Computed values

At the r²SCAN level, AcNiIrInGa (P4/nmm) shows a ΔE<sub>f</sub> of -0.60 eV/atom. At the r²SCAN level, InLiRb<sub>2</sub>F<sub>6</sub> (Fm-3m) shows a ΔE<sub>f</sub> of -3.03 eV/atom. According to r2SCAN+rVV10, Ni<sub>2</sub>Se<sub>3</sub> (Pbcn) has a ΔE<sub>f</sub> of -0.30 eV/atom. At the r2SCAN+D4 level, Bi<sub>2</sub>SCl<sub>4</sub> (I4/mcm) shows a ΔE<sub>f</sub> of -0.93 eV/atom. According to r²SCAN, Sc<sub>4</sub>As<sub>3</sub> (I-43d) has a ΔE<sub>f</sub> of -1.35 eV/atom. According to r²SCAN, AlHf6Ge13O38(AsO4) (P-1) has a ΔE<sub>f</sub> of -2.35 eV/atom. According to r2SCAN+rVV10, Hf<sub>2</sub>O<sub>3</sub>Te (Pca2<sub>1</sub>) has a ΔE<sub>f</sub> of -3.09 eV/atom. According to r²SCAN, CrFeCo3RhSi2 (Pmm2) has a ΔE<sub>f</sub> of -0.41 eV/atom. At the r²SCAN level, Na<sub>22</sub>Ge<sub>4</sub>S<sub>9</sub> (P1) shows a ΔE<sub>f</sub> of -0.96 eV/atom. At the r²SCAN level, Ir<sub>4</sub>Mn<sub>5</sub>NaAs (P4/nmm) shows a ΔE<sub>f</sub> of -0.39 eV/atom. At the r²SCAN level, BeLiSb (P6<sub>3</sub>mc) shows a ΔE<sub>f</sub> of -0.34 eV/atom. According to r²SCAN, Cd<sub>4</sub>Se<sub>3</sub>S<sub>5</sub> (R3) has a ΔE<sub>f</sub> of -0.47 eV/atom.